Relaxed structures from a DFT study of these cases:
- an O vacancy with 2 Al in place of 2 Hf beside it near the interface of amorphous HfO2 on amorphous InGaZnO4
- an O vacancy near the interface of amorphous HfO2 on amorphous InGaZnO4

They can include metastable forms and reference structures, such as a clean host or a free molecule. Learned potentials proposed many of the starting structures, and made any amorphous part.

A periodic cell (Al2Ga20Hf38In20O159Zn20, charge +1, net moment 1 μB), relaxed in r2SCAN:
259
Lattice="11 0 0 0 11 0 0 0 26.3517" pbc="T T T"
O 7.976 1.157 0.052
O 6.057 8.512 0.111
O 4.342 5.838 0.321
In 1.683 9.444 0.279
O 5.198 0.213 0.483
O 3.421 8.405 0.61
Ga 0.801 4.385 0.719
O 10.307 5.628 0.733
Zn 5.15 2.139 1.03
In 9.646 2.106 0.98
O 0.162 7.981 1.172
O 7.18 5.519 1.545
O 7.686 9.886 1.501
Zn 6.872 7.535 1.614
In 4.835 9.683 1.824
O 0.715 10.347 1.94
In 1.883 1.134 1.988
O 0.63 2.845 1.956
O 1.772 5.428 1.989
In 3.58 6.705 2.039
In 9.668 9.465 1.951
Zn 7.243 0.682 2.085
Ga 8.987 5.584 2.121
O 3.608 2.318 2.304
O 6.559 2.522 2.357
O 8.658 7.474 2.384
O 9.176 3.756 2.585
Ga 0.65 6.853 2.593
Zn 6.178 4.341 2.745
O 9.168 1 2.814
O 5.235 7.838 2.792
O 3.219 10.612 2.846
Zn 2.99 3.994 3.007
O 2.036 7.899 3.142
O 4.569 5.141 3.328
O 5.844 10.949 3.385
O 10.39 5.971 3.625
Ga 1.728 9.706 3.612
Zn 4.267 1.11 3.798
Zn 8.114 2.528 3.802
In 10.979 3.851 3.799
O 10.099 9.242 4.017
O 1.153 0.609 4.192
O 1.856 4.013 4.577
O 7.391 5.859 4.57
In 8.85 7.554 4.612
In 10.092 0.293 4.691
In 5.442 6.897 4.7
Ga 6.603 10.234 4.907
O 6.95 8.47 5.029
O 10.07 2.637 5.222
O 6.845 3.032 5.155
O 3.388 6.462 5.228
O 8.055 0.361 5.392
O 2.221 9.462 5.396
O 3.655 2.067 5.484
In 3.397 4.406 5.894
Ga 7.091 4.654 5.936
Zn 5.447 1.973 6.121
O 5.432 10.943 6.144
In 1.958 0.535 6.173
Ga 2.769 7.887 6.162
O 5.384 5.19 6.475
O 9.607 7.491 6.609
O 10.91 10.637 6.596
O 4.53 8.245 6.793
Ga 10.536 3.099 6.954
Ga 7.858 0.923 7.132
Zn 0.06 8.737 7.065
O 8.166 4.83 7.426
O 10.865 4.819 7.504
O 1.563 7.493 7.486
Ga 4.616 9.951 7.47
O 0.894 1.907 7.559
O 6.498 2.026 7.737
Zn 5.316 6.735 7.721
O 9.192 2.135 7.842
Ga 9.493 6.104 7.796
O 2.91 10.589 7.835
O 2.875 4.251 7.949
Zn 1.48 5.676 8.226
O 8.453 10.587 8.234
In 10.398 0.43 8.558
O 6.961 7.12 8.687
Zn 2.061 2.538 8.926
In 7.717 3.4 8.944
O 5.721 10.218 8.896
In 7.434 9.034 9.133
O 0.299 9.555 9.103
O 4.012 2.274 9.304
O 4.288 6.153 9.302
Zn 5.615 1.11 9.368
Ga 4.241 4.204 9.392
Ga 2.155 9.826 9.421
O 9.897 6.827 9.531
O 3.658 8.773 9.81
O 6.065 4.308 10.007
O 1.682 5.816 10.188
O 7.15 1.883 10.359
O 8.998 4.109 10.431
Ga 2.999 7.098 10.433
O 2.177 0.36 10.455
In 6.09 6.413 10.542
Ga 10.622 8.385 10.532
O 10.027 1.009 10.601
O 0.963 2.914 10.563
O 8.883 9.326 10.694
O 1.495 8.29 10.987
O 3.458 3.953 11.127
Ga 9.36 5.822 11.053
Ga 4.702 9.648 11.114
O 6.201 8.558 11.174
O 5.138 0.392 11.309
In 8.168 0.415 11.351
In 3.548 1.714 11.381
Ga 1.498 4.438 11.376
Zn 0.672 0.522 11.572
In 10.032 2.876 11.776
Zn 6.746 3.229 11.819
O 7.739 6.319 11.757
O 4.23 6.596 11.921
O 10.058 7.451 12.217
O 10.734 4.963 12.258
In 8.024 8.432 12.454
O 0.362 9.925 12.637
Ga 3.846 4.952 12.739
O 3.643 9.21 12.701
O 8.211 2.245 12.835
Ga 1.745 8.707 12.835
O 5.398 3.934 13.033
O 0.316 1.812 13.138
O 7.851 10.536 13.149
O 2.152 4.143 13.195
O 3.141 1.169 13.384
Al 10.883 6.37 13.407
Zn 5.097 7.728 13.405
O 1.547 6.95 13.564
O 6.907 7.913 14.066
Zn 10.943 10.902 14.141
Hf 1.897 2.463 14.27
Zn 3.463 10.414 14.266
Hf 7.758 1.045 14.619
O 4.07 5.711 14.553
O 9.988 6.294 14.936
O 1.914 9.061 14.859
Hf 5.372 4.213 15.036
O 7.214 4.994 15.036
O 6.069 2.292 15.096
Zn 8.04 6.784 15.089
O 4.559 8.197 15.226
O 9.49 0.296 15.274
Hf 2.755 7.202 15.389
O 1.142 0.468 15.636
O 3.557 3.093 15.7
O 0.77 2.966 15.806
O 6.601 10.905 15.844
O 8.697 2.59 15.89
O 4.059 10.676 16.044
O 1.593 5.722 16.231
Al 7.867 4.045 16.395
Hf 4.931 1.358 16.51
Hf 5.775 9.146 16.516
Hf 10.454 1.569 16.559
O 7.622 8.075 16.752
Hf 1.301 9.761 16.828
Hf 10.694 6.088 16.906
O 10.752 8.156 17.032
O 6.201 4.258 17.247
O 2.642 8.147 17.176
Hf 2.129 3.781 17.319
O 8.705 5.297 17.312
O 0.167 4.253 17.73
O 10.609 10.725 17.715
O 5.249 7.511 17.818
O 6.088 1.587 18.08
O 3.665 2.305 18.135
Hf 9.103 8.918 18.079
Hf 6.802 6.329 18.203
O 9.668 2.079 18.346
O 2.425 10.451 18.289
O 1.466 2.127 18.416
O 5.29 9.985 18.452
O 8.091 10.564 18.538
O 2.667 5.084 18.737
Hf 3.656 8.664 18.967
Hf 5.43 3.317 19.195
O 10.631 6.19 19.156
O 8.177 7.424 19.2
Hf 10.079 3.856 19.358
Hf 9.783 0.472 19.647
O 5.818 5.412 19.619
Hf 6.439 0.253 19.733
Hf 2.773 0.925 19.699
O 1.766 7.986 19.698
O 10.099 9.197 19.86
Hf 1.508 5.969 20.085
O 7.021 2.681 20.175
O 8.581 4.865 20.188
O 4.735 1.356 20.334
O 0.681 0.315 20.528
O 4.357 7.685 20.593
O 3.161 10.06 20.591
O 0.55 4.184 20.694
O 9.862 2.302 20.773
O 4.375 3.848 20.818
Hf 9.341 6.693 20.825
O 8.21 0.258 20.926
Hf 0.86 9.256 21.029
O 2.415 2.109 21.366
O 6.103 9.956 21.409
Hf 4.69 5.805 21.527
O 0.178 7.157 21.634
Hf 7.733 3.714 21.772
O 2.567 5.987 21.813
Hf 0.533 2.356 21.91
O 8.107 7.879 21.864
O 6.56 5.325 22.194
Hf 4.278 9.319 22.242
Hf 4.267 2.434 22.348
Hf 8.004 9.835 22.378
O 10.181 9.671 22.516
O 9.005 5.449 22.616
O 2.163 8.756 22.559
O 4.165 0.337 22.83
O 6.326 2.575 22.87
O 5.129 7.466 23.026
O 8.929 2.863 23.215
O 4.188 4.379 23.191
Hf 1.591 6.984 23.297
O 0.685 0.893 23.445
O 0.566 3.5 23.537
Hf 7.274 6.798 23.489
O 8.581 0.153 24
O 7.241 8.845 24.061
O 3.308 2.209 24.307
Hf 9.757 4.487 24.318
Hf 10.479 10.468 24.367
Hf 7.49 2.018 24.509
O 0.165 6.098 24.488
O 4.048 9.376 24.455
O 6.186 0.421 24.593
O 2.996 6.433 24.582
Hf 4.189 0.335 24.885
O 5.964 5.996 24.855
O 0.666 8.724 24.891
Hf 1.253 2.108 25.028
O 8.63 6.442 25.002
Hf 3.931 4.432 25.152
Hf 4.615 7.519 25.248
O 8.164 3.76 25.399
O 5.467 3.228 25.812
Hf 10.231 7.343 25.782
O 9.317 9.265 25.84
Hf 7.327 10.085 25.777
O 10.874 0.785 25.931
O 10.697 3.326 25.891
O 2.214 3.771 26.028
O 2.433 0.482 26.153
Zn 6.749 4.807 26.172

A periodic cell (Al2Ga20Hf38In20O159Zn20), relaxed in r2SCAN:
259
Lattice="11 0 0 0 11 0 0 0 26.3517" pbc="T T T"
O 7.969 1.156 0.045
O 6.044 8.522 0.113
O 4.329 5.847 0.321
In 1.671 9.45 0.274
O 5.184 0.226 0.488
O 3.408 8.413 0.619
Ga 0.777 4.375 0.728
O 10.305 5.635 0.772
Zn 5.126 2.141 1.038
In 9.648 2.079 0.981
O 0.152 7.986 1.18
O 7.18 5.519 1.529
O 7.699 9.878 1.487
Zn 6.868 7.536 1.61
In 4.828 9.681 1.814
Zn 7.236 0.682 2.043
In 1.889 1.129 1.994
O 0.618 2.83 1.965
O 1.765 5.418 1.993
In 3.572 6.707 2.04
In 9.667 9.457 1.965
O 0.716 10.345 1.952
Ga 8.974 5.582 2.147
O 3.604 2.312 2.33
O 6.556 2.525 2.348
O 8.648 7.471 2.401
O 9.171 3.754 2.6
Ga 0.639 6.84 2.59
Zn 6.158 4.34 2.704
O 9.155 0.995 2.829
O 5.232 7.836 2.795
O 3.224 10.607 2.865
Zn 2.976 3.995 3.012
O 2.025 7.887 3.147
O 4.566 5.135 3.317
O 5.867 10.947 3.349
O 10.387 5.969 3.643
Ga 1.728 9.696 3.615
Zn 4.283 1.094 3.821
Zn 8.093 2.524 3.783
In 10.968 3.84 3.813
O 10.094 9.241 4.031
O 1.151 0.6 4.204
O 1.845 4.005 4.584
O 7.411 5.854 4.575
In 8.856 7.549 4.633
In 10.088 0.29 4.71
In 5.449 6.882 4.702
Ga 6.604 10.228 4.88
O 6.951 8.465 5.032
O 10.078 2.612 5.242
O 6.856 3.023 5.159
O 3.387 6.432 5.208
O 8.053 0.317 5.437
O 2.222 9.443 5.397
O 3.681 2.105 5.494
In 3.418 4.379 5.882
Ga 7.112 4.644 5.938
O 5.327 10.934 6.012
Zn 5.479 1.954 6.128
Ga 2.769 7.856 6.141
In 1.967 0.521 6.168
O 5.404 5.199 6.46
O 9.616 7.47 6.631
O 10.925 10.615 6.617
O 4.535 8.212 6.767
Ga 10.549 3.078 6.972
Zn 0.072 8.713 7.086
Ga 7.911 0.868 7.185
O 8.193 4.788 7.427
Ga 4.634 9.935 7.396
O 10.882 4.799 7.514
O 1.575 7.465 7.471
O 0.923 1.888 7.554
O 6.535 1.971 7.738
Zn 5.347 6.732 7.729
Ga 9.501 6.079 7.818
O 2.944 10.584 7.819
O 9.23 2.098 7.877
O 2.913 4.241 7.943
Zn 1.506 5.657 8.218
O 8.522 10.548 8.292
In 10.46 0.397 8.595
O 7.007 7.092 8.678
O 5.795 10.211 8.751
Zn 2.11 2.531 8.896
In 7.735 3.362 8.961
O 0.366 9.503 9.129
In 7.454 9.009 9.171
O 4.051 2.249 9.283
O 4.317 6.15 9.308
Zn 5.641 1.051 9.367
Ga 4.281 4.191 9.385
Ga 2.208 9.836 9.396
O 9.944 6.793 9.556
O 3.66 8.761 9.85
O 6.096 4.292 9.986
O 1.722 5.794 10.171
O 7.16 1.845 10.385
O 9.051 4.069 10.411
O 2.185 0.335 10.461
O 1.033 2.885 10.535
In 6.113 6.397 10.543
Ga 3.016 7.08 10.472
O 10.084 0.957 10.626
Ga 10.673 8.329 10.574
O 8.959 9.271 10.728
O 3.52 3.931 11.123
Ga 9.391 5.775 11.063
O 1.499 8.219 11.11
O 6.257 8.578 11.102
Ga 4.698 9.584 11.202
O 5.139 0.33 11.264
In 8.214 0.404 11.395
In 3.576 1.69 11.353
Ga 1.581 4.403 11.35
Zn 0.718 0.437 11.635
In 10.11 2.833 11.748
O 7.767 6.298 11.733
Zn 6.75 3.187 11.867
O 4.257 6.569 11.926
O 10.805 4.887 12.201
O 10.077 7.344 12.322
In 8.08 8.397 12.456
O 0.336 9.905 12.747
O 8.275 2.244 12.823
Ga 3.942 4.906 12.776
O 3.653 9.151 12.761
Ga 1.695 8.657 12.949
O 0.39 1.794 13.139
O 5.442 3.882 13.085
O 2.213 4.153 13.181
O 7.975 10.554 13.213
O 3.182 1.114 13.344
Al 10.925 6.184 13.445
Zn 5.013 7.677 13.492
O 1.511 6.903 13.703
O 6.834 7.986 13.965
Zn 10.904 10.99 14.202
Hf 2.019 2.467 14.252
Zn 3.458 10.401 14.305
O 4.144 5.729 14.565
Hf 7.862 1.113 14.673
O 7.284 5.104 14.871
O 10.07 5.681 14.931
O 1.958 9.045 14.895
O 6.211 2.372 15.185
Hf 5.482 4.261 15.2
Zn 7.635 6.96 15.293
O 4.584 8.19 15.343
O 9.517 0.356 15.441
Hf 2.781 7.17 15.475
O 9.026 2.799 15.616
Al 8.777 4.52 15.598
O 1.153 0.458 15.686
O 3.631 3.031 15.662
O 0.928 2.959 15.781
O 6.632 10.973 15.867
O 4.096 10.745 16.052
O 1.645 5.715 16.34
Hf 4.999 1.434 16.532
Hf 5.688 9.307 16.617
Hf 10.552 1.701 16.683
O 7.519 8.211 16.759
Hf 1.239 9.767 16.84
O 10.677 8.169 16.932
Hf 10.759 6.105 17.013
O 8.664 5.56 17.07
O 5.771 4.553 17.247
O 2.606 8.173 17.224
Hf 2.118 3.638 17.382
O 10.948 4.133 17.559
O 10.583 10.704 17.782
O 5.213 7.622 17.933
O 6.15 1.685 18.099
O 3.698 2.402 18.137
Hf 9.058 8.922 18.087
Hf 6.688 6.326 18.176
O 9.424 2.04 18.333
O 2.374 10.475 18.285
O 1.199 2.115 18.428
O 5.196 10.124 18.491
O 8.016 10.516 18.594
O 2.537 5.005 18.796
Hf 3.602 8.717 19.015
O 10.66 6.13 19.123
O 8.179 7.372 19.149
Hf 5.357 3.39 19.154
Hf 10.098 3.762 19.337
Hf 9.74 0.47 19.625
Hf 2.672 1.011 19.601
O 5.841 5.466 19.699
O 1.74 7.967 19.721
Hf 6.411 0.384 19.766
O 10.065 9.115 19.875
O 6.929 2.674 20.219
O 8.611 4.813 20.153
Hf 1.489 5.944 20.161
O 4.656 1.398 20.326
O 0.624 0.299 20.551
O 4.314 7.731 20.642
O 3.083 10.104 20.603
O 0.507 4.171 20.738
O 9.855 2.259 20.752
O 4.333 3.897 20.814
Hf 9.316 6.684 20.784
O 8.19 0.28 20.952
Hf 0.837 9.266 21.028
O 2.369 2.123 21.349
O 6.073 9.995 21.435
Hf 4.681 5.837 21.56
O 0.147 7.119 21.643
Hf 7.696 3.716 21.749
O 8.072 7.862 21.835
Hf 0.498 2.321 21.91
O 2.564 6.001 21.866
O 6.54 5.317 22.226
Hf 4.239 9.351 22.231
Hf 4.228 2.446 22.314
Hf 7.972 9.822 22.353
O 10.163 9.643 22.523
O 8.982 5.457 22.606
O 2.125 8.771 22.575
O 4.139 0.362 22.833
O 6.296 2.572 22.885
O 5.114 7.482 23.046
O 8.922 2.849 23.168
O 4.173 4.384 23.201
Hf 1.559 7.006 23.32
O 0.674 0.871 23.458
O 0.54 3.475 23.549
Hf 7.277 6.793 23.49
O 8.572 0.144 23.992
O 7.248 8.837 24.06
O 3.277 2.218 24.308
Hf 9.743 4.472 24.283
Hf 10.464 10.445 24.356
Hf 7.492 1.998 24.469
O 0.15 6.077 24.504
O 4.025 9.395 24.461
O 6.178 0.41 24.594
O 2.971 6.449 24.601
Hf 4.179 0.353 24.88
O 5.96 6.013 24.863
O 0.659 8.7 24.896
Hf 1.232 2.104 25.031
O 8.622 6.43 25.011
Hf 3.901 4.435 25.155
Hf 4.602 7.527 25.237
O 8.136 3.753 25.345
O 5.426 3.248 25.839
Hf 10.219 7.326 25.794
O 9.313 9.25 25.831
Hf 7.329 10.076 25.765
O 10.861 0.769 25.938
O 10.665 3.326 25.901
O 2.189 3.767 26.038
O 2.425 0.485 26.167
Zn 6.742 4.799 26.154

A periodic cell (Al2Ga20Hf38In20O159Zn20), relaxed in r2SCAN:
259
Lattice="11 0 0 0 11 0 0 0 26.3517" pbc="T T T"
O 7.895 1.048 0.081
O 6.04 8.423 0.12
In 1.713 9.333 0.237
O 4.381 5.715 0.418
O 5.182 0.117 0.481
Ga 0.864 4.345 0.713
O 3.426 8.28 0.651
O 10.369 5.604 0.841
In 9.553 2.158 0.888
Zn 5.19 2.048 0.986
O 0.202 7.954 1.127
O 7.642 9.79 1.544
O 7.179 5.459 1.622
Zn 6.947 7.51 1.595
In 4.819 9.583 1.805
In 1.863 1.053 1.897
In 9.688 9.511 1.861
O 0.719 10.3 1.874
Zn 7.237 0.621 2.037
O 0.721 2.848 1.989
O 1.822 5.378 1.996
In 3.612 6.621 2.142
O 3.627 2.177 2.214
Ga 8.992 5.534 2.183
O 8.752 7.456 2.329
O 6.565 2.463 2.358
Ga 0.648 6.791 2.504
O 9.207 3.707 2.625
O 9.191 0.957 2.717
Zn 6.136 4.274 2.782
O 5.311 7.759 2.789
O 3.185 10.467 2.844
Zn 2.932 3.81 2.898
O 1.987 7.849 3.144
O 5.834 10.881 3.388
O 4.498 4.926 3.476
O 10.441 5.948 3.646
Ga 1.611 9.639 3.595
Zn 4.213 0.96 3.716
Zn 8.101 2.478 3.781
In 0.059 3.849 3.794
O 10.261 9.297 3.951
O 1.185 0.617 4.122
O 7.573 5.973 4.502
In 9.048 7.594 4.526
In 10.148 0.383 4.617
O 1.957 3.986 4.585
In 5.686 7.136 4.745
Ga 6.797 10.347 4.833
O 3.578 6.772 5.039
O 7.197 8.606 5.011
O 6.81 3.187 5.091
O 10.181 2.654 5.231
O 8.152 0.581 5.298
O 3.695 1.762 5.403
O 2.009 9.439 5.47
In 3.594 4.751 5.584
Ga 7.216 4.791 5.854
Zn 5.426 2.114 6.025
In 1.96 0.66 6.113
Ga 2.904 7.996 6.176
O 5.904 0.067 6.301
O 5.573 5.532 6.347
O 9.845 7.541 6.493
O 10.914 10.768 6.564
O 4.664 8.46 6.732
Zn 0.3 8.84 6.776
Ga 10.576 3.095 6.975
Ga 7.702 0.927 7.106
O 8.298 4.91 7.343
O 0.004 4.809 7.494
O 1.712 7.485 7.478
Ga 4.802 10.137 7.451
O 3.155 4.446 7.624
Ga 9.683 6.139 7.629
O 0.94 1.954 7.662
O 6.397 2.177 7.722
Zn 5.501 6.957 7.71
O 3.085 10.792 7.742
O 9.138 2.177 7.79
Zn 1.667 5.645 8.137
O 8.425 10.63 8.207
In 10.349 0.472 8.524
O 7.129 7.258 8.694
In 7.673 3.494 8.835
O 0.512 9.651 9
O 5.702 10.381 8.997
Zn 1.999 2.413 9.184
Ga 4.2 4.542 9.191
O 4.357 6.48 9.21
In 7.484 9.171 9.305
Ga 2.31 10.102 9.286
Zn 5.517 1.344 9.417
O 10.104 6.753 9.396
O 3.897 2.69 9.647
O 6.016 4.534 9.824
O 3.519 8.945 10.004
O 2.294 5.445 10.188
Ga 10.8 8.382 10.183
O 7.142 1.999 10.314
O 2.143 0.586 10.376
O 8.836 4.039 10.475
In 6.164 6.6 10.532
Ga 3.015 7.188 10.535
O 10.024 0.986 10.582
O 0.945 3.056 10.69
O 9.162 9.088 10.723
Ga 9.394 5.751 10.802
O 6.354 8.721 11.086
O 1.286 7.894 11.168
Ga 4.815 9.761 11.154
O 5.201 0.548 11.291
In 8.128 0.59 11.429
Zn 0.673 0.422 11.614
In 3.574 1.716 11.598
Ga 1.549 4.5 11.627
Zn 6.98 3.383 11.732
O 7.96 6.441 11.691
In 10.138 2.89 11.828
O 4.354 6.685 11.847
O 10.65 5.173 11.99
O 3.243 3.687 12.347
In 8.593 8.556 12.749
O 0.184 9.916 12.678
O 8.3 2.273 12.838
Ga 4.246 5.149 12.822
O 4.013 9.371 12.778
O 5.961 4.466 12.922
Ga 0.964 8.303 13.114
O 0.327 1.696 13.151
O 7.992 10.578 13.17
O 2.955 1.054 13.443
O 10.277 7.437 13.353
O 1.138 4.259 13.507
Zn 7.307 5.93 13.52
Zn 5.327 8.259 13.515
O 1.719 6.657 13.642
Al 0.089 5.772 13.71
O 7.078 7.774 13.875
Hf 1.954 2.618 14.238
Zn 10.922 10.997 14.21
Zn 3.232 10.305 14.32
O 4.126 5.517 14.627
Hf 7.845 1.047 14.758
O 1.823 8.856 14.838
O 6.073 2.255 15.078
O 7.309 4.91 15.111
O 10.107 5.323 15.157
O 4.655 8.051 15.33
Hf 5.457 4.144 15.357
Hf 2.838 7.067 15.424
O 9.471 0.172 15.463
O 8.96 2.594 15.734
O 3.583 2.968 15.688
O 1.066 0.199 15.777
O 0.909 2.722 15.85
Al 8.771 4.331 15.853
O 6.613 10.885 15.884
O 4.055 10.607 16.044
O 1.662 5.638 16.328
Hf 4.938 1.273 16.531
Hf 5.723 9.136 16.677
Hf 10.56 1.452 16.754
O 7.473 8.129 16.919
Hf 1.172 9.547 16.897
O 10.645 8.014 17.011
Hf 10.796 5.957 17.061
O 2.62 8.055 17.186
O 5.719 4.408 17.29
Hf 2.121 3.473 17.438
O 8.738 5.132 17.436
O 0.112 4.032 17.707
O 10.526 10.539 17.875
O 5.158 7.49 17.951
O 6.123 1.56 18.091
Hf 6.739 6.263 18.14
Hf 9.009 8.809 18.113
O 3.695 2.244 18.157
O 2.322 10.289 18.331
O 1.225 1.871 18.404
O 9.435 1.935 18.375
O 5.174 10.007 18.525
O 8.008 10.434 18.672
O 2.581 4.872 18.823
Hf 3.582 8.583 19.012
Hf 5.352 3.281 19.168
O 10.646 6.043 19.189
O 8.144 7.265 19.206
Hf 9.956 3.735 19.317
Hf 2.657 0.86 19.603
Hf 9.683 0.389 19.694
O 5.849 5.377 19.671
O 1.732 7.829 19.728
Hf 6.381 0.269 19.787
O 10.026 8.905 19.965
O 6.94 2.599 20.21
Hf 1.482 5.789 20.165
O 8.589 4.799 20.295
O 4.652 1.297 20.353
O 0.562 0.195 20.601
O 3.049 9.977 20.627
O 0.47 4.042 20.692
O 4.31 7.635 20.672
O 9.76 2.224 20.804
O 4.335 3.799 20.823
Hf 9.319 6.673 20.823
O 8.145 0.212 21.017
Hf 0.827 9.134 21.039
O 2.351 2.022 21.323
Hf 4.691 5.737 21.538
O 6.046 9.894 21.465
O 0.164 7.024 21.704
Hf 7.676 3.626 21.773
Hf 0.475 2.241 21.865
O 2.562 5.88 21.874
O 8.026 7.79 21.889
Hf 4.222 9.226 22.238
Hf 4.204 2.341 22.307
O 6.525 5.224 22.252
Hf 7.941 9.754 22.412
O 2.119 8.649 22.598
O 10.111 9.576 22.571
O 8.953 5.429 22.717
O 4.086 0.243 22.835
O 6.247 2.471 22.887
O 5.119 7.378 23.085
O 4.162 4.291 23.202
O 8.802 2.828 23.291
Hf 1.569 6.884 23.33
O 0.66 0.806 23.457
O 0.485 3.398 23.519
Hf 7.268 6.697 23.516
O 8.529 0.083 24.049
O 7.252 8.739 24.119
O 3.29 2.13 24.308
Hf 9.726 4.404 24.334
Hf 10.438 10.417 24.373
O 0.134 6.014 24.542
O 3.994 9.273 24.496
O 6.14 0.309 24.581
Hf 7.365 1.973 24.557
O 2.98 6.326 24.655
Hf 4.145 0.243 24.858
O 5.928 5.853 24.883
O 0.619 8.653 24.891
Hf 1.232 2.065 25
O 8.574 6.323 25.123
Hf 3.991 4.343 25.153
Hf 4.597 7.416 25.273
O 8.255 3.599 25.605
O 5.569 3.091 25.745
Hf 10.201 7.272 25.811
Hf 7.291 10.011 25.782
O 10.816 0.803 25.934
O 10.759 3.332 25.913
O 9.304 9.223 25.909
O 2.268 3.688 26.035
O 2.397 0.383 26.128
Zn 6.826 4.768 26.209
